DFT results

DFT (LDA) predicts that Y2ZnIn (No. 225) (remark: doubtful: it includes the strain energy of another functional's geometry) has a formation energy of -0.47 eV atom⁻¹.

DFT-PBEsol gives ordered Ba0.5Sr0.5PtGa (No. 164) an electronic DOS in a window of about ±0.4 eV centered on the Fermi energy of 0.637 states/eV per atom.

DFT-HSE06 gives the (1 1 0) ordered RuGe0.5Sn0.5 surface (No. 123) (6.5 Å film) (remark: doubtful: it includes the strain energy of another functional's geometry) a surface energy σ of 1.35 J m-2.

SevenNet-l3i5 (machine-learned potential) gives Hf3TiNi4Ga2Bi2 (C2) an arithmetic mean of the Voigt and Reuss shear moduli of 32.67 GPa, a Young's modulus E in the Hill approximation of 89.98 GPa, a largest normal-mode wavenumber at the simulation cell's Brillouin-zone center of 240.6 cm^-1, a ΔH_mix relative to Hf2Ni2GaBi (I-42d) and Ti2Ni2GaBi (I-42d) of 8.613 meV atom⁻¹, a Poisson's ratio from the Hill-averaged bulk and shear moduli of 0.377 and a polycrystalline P-wave velocity of 4.027 km/s.

DFT-HSE06 predicts that Te_Se (2-fold site) in a sheet of WSnS2Se2 (12.5% Te) (remark: doubtful) has an electronic DOS in a window of about ±0.4 eV centered on the Fermi energy of 0.235 states/eV per atom.

HISS predicts that the (010) surface of Li3SbNi2O6 (C2/m) (13.4 Å film) has a magnetic moment of 0.33 μB/atom.

MACE-MPA-0 (machine-learned potential) predicts that H_O in Ba2SrSeO6 (No. 225) (1 in 24) has a substitutional energy of 3.27 eV.

rVV10 predicts that Sb substituting for S (site 4 of 4) in TaS4 (C2/c) (6.25% Sb) (remark: doubtful: this method may have relaxed the cell to another structure than the given one) has an electronic DOS in a window of about ±0.4 eV centered on the Fermi energy of 0.230 states/eV per atom.

rVV10 gives a neutral Ag vacancy (next to 8 Ag and 4 Au) in Au2Ag7InSn2 (Amm2) (36-atom cell, from the pure elements) (remark: doubtful: it includes the strain energy of another functional's geometry) a defect formation enthalpy ΔH_f of 0.64 eV.

DFT-r2SCAN predicts that Ga4AlBN4BiSb (No. 8) has an electronic DOS in a window of about ±0.4 eV centered on the Fermi energy of 0.214 states/eV per atom.

DFT-PBEsol gives Cr2Co5Ni (I4/mmm) (remark: doubtful) a density of 9.156 g/cc, an average nearest-neighbor distance ⟨d_NN⟩ of 2.444 Å, a lattice parameter along the a axis of 4.909 Å, a lattice parameter c of 6.885 Å, an average nearest-neighbor distance around Ni (CN = 12) of 2.448 Å and an average nearest-neighbor distance around Co (CN = 12) of 2.448 Å.

DFT-r2SCAN gives Re_Mo in TaMoFe4 (No. 216) (1 in 4) an electronic DOS in a window of about ±0.4 eV centered on the Fermi energy of 0.769 states/eV per atom, a spin polarisation of the electronic states near the Fermi level of 9.06 %, a total spin magnetic moment of the cell of 39.87 μ_B and a largest atomic spin magnetic moment of 2.510 μ_B.

HSE06+D3 predicts that a sheet of TiCl2 (C2/m) (1 layer) has an average nearest-neighbor distance ⟨d_NN⟩ of 2.433 Å, a thickness excluding van der Waals radii of 3.516 Å, a lattice parameter along the a axis of 3.197 Å and a unit-cell parameter b of 5.842 Å.

SevenNet-0 (machine-learned potential) predicts that CaB2SnO6 (No. 148) has a formation energy of -2.46 eV atom⁻¹.

rev-vdW-DF2 gives Mg2La (No. 194) an electronic DOS in a window of about ±0.4 eV centered on the Fermi energy of 1.118 states/eV per atom.

DFT-r2SCAN predicts that S_Te (site 1 of 3) in a sheet of ordered W0.5Mo0.5Se0.5Te1.5 (1 in 18) (remark: doubtful) has an ionization energy of 5.16 eV.

r²SCAN+rVV10+SOC gives the (0 0 1) PbF3 surface (No. 225) (9.0 Å film) an electron affinity χ of 5.44 eV.

DFT-r2SCAN gives the (1 1 0) Ti3AlO surface (No. 63) (5.8 Å film) an average nearest-neighbor distance ⟨d_NN⟩ of 2.144 Å, a slab thickness between the outermost nuclei of 4.719 Å and a shortest nearest-neighbor distance of 1.932 Å.

SevenNet-l3i5 (machine-learned potential) predicts that Ag4Cu (No. 47) has a V/N of 16.9 Å3/atom.

PET-OMat-S (machine-learned potential) gives EuSe2 (europium diselenide) (No. 71) a V/N of 28.1 Å3/atom.

r²SCAN+rVV10 gives Cu_Cr in BaCrS2 (No. 129) (1 in 8) a total spin magnetic moment of the cell of 3.047 μ_B and a largest atomic spin magnetic moment of 3.358 μ_B.

DFT-r2SCAN gives the (1 1 0) BaIrP surface (No. 64) (9.1 Å film) (remark: doubtful) an electronic DOS in a window of about ±0.2 eV centered on the Fermi energy of 0.370 states/eV per atom.

r²SCAN+rVV10 gives ZnPbTi4N2 (No. 187) an electronic DOS in a window of about ±0.4 eV centered on the Fermi energy of 0.550 states/eV per atom.

DFT-HSE06 gives the (1 0 0) In3P2As surface (No. 31) (10.5 Å film) an ionization energy of 5.48 eV.

LAK predicts that BeCd3Te2Se2 (No. 35) has an electron effective mass m* of 0.14 m_e.

v2-sregTM gives the (0 1 0) CsHgBrI2 surface (No. 11) (13.4 Å film) an electron affinity χ of 3.64 eV.

rev-vdW-DF2 gives ordered GeTe0.75S0.25Se (No. 1) a formation energy of -0.13 eV atom⁻¹.

DFT-r2SCAN predicts that half-Heusler TiNiSb has an electronic DOS in a window of about ±0.2 eV centered on the Fermi energy of 1.011 states/eV per atom and a mean magnitude of the group velocity on the Fermi surface of 2.600 10⁵ m/s.

vdW-DF3-opt2 gives Zn_Ga (7-fold site) in Y3Cu2Ga7 (No. 12) (1 in 21) an electronic DOS in a window of about ±0.4 eV centered on the Fermi energy of 0.361 states/eV per atom.

PET-MAD-S 1.6 (machine-learned potential) predicts that the (1 1 0) ordered PbSe0.75Te0.25 surface (No. 123) (6.2 Å film) has a surface energy σ of 0.14 J m-2.

SCAN+rVV10 gives Cd_Zn (site 4 of 4) in ordered Hg0.5Zn0.5Se (No. 156) (1 in 12) (remark: doubtful: it includes the strain energy of another functional's geometry) a substitutional energy of 0.08 eV.

DFT-PBEsol gives the (1 1 0) ordered Sr0.5Ca2.5Zn2 surface (No. 123) (5.2 Å film) a surface energy σ of 0.61 J m-2.